According to the RPA on the bulk modulus (on r2SCAN's orbitals), Hf4C3P (#166) has a bulk modulus by the RPA of 218 GPa. According to diffusion Monte Carlo on cohesion (with LDA's fixed nodes, against r2SCAN), Ruddlesden-Popper Ba2ZrS4 has a correction by diffusion Monte Carlo to the cohesive energy of 0.01 eV per atom.